First-principles data

Na4SnO4 (P-1) (uniaxial strain ε = -1% along [001]) was studied in DFT (PBE) (remark: doubtful), where its hole eff. mass (directional harmonic avg.) equals 7.672 mₑ. Within DFT (PBEsol), SnGeSi2O8 (Pm) (uniaxial strain ε = +2.4% along [001]) is found to have a hole eff. mass (directional harmonic avg.) of 1.533 mₑ, an E(ε) − E(0) of 3.463 meV/atom and a uniaxial stress (tension positive) of 5.180 GPa. Sc3InN4 (R-3m) was studied in DFT (PBEsol), where its hole eff. mass (directional harmonic avg.) equals 0.394 mₑ. A two-dimensional (2D) nanosheet of BiSbSeTe2 (in-plane uniaxial ε = +0.8%, ⊥ shortest lattice translation) was studied in RPBE+D3 (remark: doubtful: the k-points may have missed a band edge, or a crossing of bands), where its hole eff. mass (directional harmonic avg.) equals 1.086 mₑ. Within GFN1-xTB (tight binding), a two-dimensional (2D) nanosheet of ZrSSe (in-plane εxx = εyy = +3%) is found to have a hole eff. mass (directional harmonic avg.) of 0.557 mₑ, an E(ε) − E(0) of 14.70 meV/atom and a mean in-plane stress (σxx + σyy)/2 (negative in compression) of 1.752 N/m. Within r2SCAN meta-GGA, HfWO5 (Pmn21) (remark: doubtful) is found to have a hole eff. mass (directional harmonic avg.) of 1.648 mₑ. SnSiO4 (Cmmm) (+1% biaxial strain in the (001) plane) was studied in PBEsol+D3(BJ), where its hole eff. mass (directional harmonic avg.) equals 1.369 mₑ. GaAlO3 (R3m) was studied in PBE+D3(BJ), where its hole eff. mass (directional harmonic avg.) equals 1.255 mₑ. Within PBE+D3(BJ), KCu3O2 (R-3m) (under an applied pressure of 2.5 GPa) is found to have a hole eff. mass (directional harmonic avg.) of 3.485 mₑ. Within DFT (PBE), wurtzite BN (biaxially strained by -1.6% in the (11-20) plane) is found to have a hole eff. mass (directional harmonic avg.) of 0.697 mₑ, an E(ε) − E(0) of 9.941 meV/atom and a ⟨σ∥⟩ (tension positive) of -17.16 GPa. Within TPSS, YLuSi2O7 (C2) (-1.6% uniaxial strain along [001]) is found to have a hole eff. mass (directional harmonic avg.) of 2.267 mₑ, an E(ε) − E(0) of 2.222 meV/atom and a uniaxial stress (tension positive) of -1.986 GPa. Within PBEsol+U, La2ScFeO6 (R-3) is found to have a hole eff. mass (directional harmonic avg.) of 1.065 mₑ and a largest on-site spin moment of 4.152 Bohr magnetons. perovskite GdScO3 was studied in DFT (PBE), where its hole eff. mass (directional harmonic avg.) equals 1.054 mₑ and its largest on-site spin moment equals 6.776 Bohr magnetons. Within LDA (VWN), Ga2AlN3 (P3m1) (uniaxial strain ε = +3% along [11-20]) is found to have a hole eff. mass (directional harmonic avg.) of 0.485 mₑ. GeSi7C8 (P3m1) was studied in GFN1-xTB (tight binding), where its hole eff. mass (directional harmonic avg.) equals 1.042 mₑ, its G_VRH equals 131.3 GPa, its aggregate Young's modulus Y (VRH) equals 323.1 GPa, its elastic stiffness constant C11 equals 389.4 GPa and its elastic stiffness constant C12 equals 121.8 GPa. Within GFN1-xTB (tight binding), gamma-Si3N4 (Fd-3m) (-1.2% biaxial strain in the (001) plane) is found to have a hole eff. mass (directional harmonic avg.) of 0.872 mₑ, an E(ε) − E(0) of 4.311 meV/atom and a ⟨σ∥⟩ (tension positive) of -6.520 GPa. PbCd5S2Se4 (Cm) was studied in DFT (PBEsol) (remark: doubtful), where its hole eff. mass (directional harmonic avg.) equals 0.900 mₑ. Within DFT (PBEsol), GeSi3O8 (P3) (-1.5% equibiaxial strain in (0001), other strain components zero) is found to have a hole eff. mass (directional harmonic avg.) of 1.785 mₑ. Within DFT (PBEsol), Ba3HfTi2O9 (Pmm2) (uniaxial strain ε = +1.6% along [010]) (remark: doubtful) is found to have a hole eff. mass (directional harmonic avg.) of 1.211 mₑ. Within PBEsol+D3, Ga3AlN4 (P3m1) (+1.6% strain along the [0001] axis, no transverse cell relaxation) is found to have a hole eff. mass (directional harmonic avg.) of 0.488 mₑ, an E(ε) − E(0) of 3.433 meV/atom and a uniaxial stress (tension positive) of 6.172 GPa. Within BLYP+D3(BJ), theta-Al2O3 (uniaxial strain ε = -1.6% along [010]) is found to have a hole eff. mass (directional harmonic avg.) of 3.485 mₑ. Within DFT (PBE), BaSrHf2O6 (P4/mmm) (under +4.5% shear between [110] and [001]) (remark: doubtful) is found to have a hole eff. mass (directional harmonic avg.) of 1.302 mₑ. Ca4PSbO (I4mm) (biaxially strained by +1.6% in the (001) plane) was studied in DFT (PBE), where its hole eff. mass (directional harmonic avg.) equals 0.338 mₑ, its E(ε) − E(0) equals 4.331 meV/atom and its ⟨σ∥⟩ (tension positive) equals 1.804 GPa. Within r²SCAN+rVV10, lanarkite (Pb2SO5) (uniaxial strain ε = -3% along [010]) is found to have a hole eff. mass (directional harmonic avg.) of 1.462 mₑ, an E(ε) − E(0) of 3.317 meV/atom and a uniaxial stress (tension positive) of -2.343 GPa.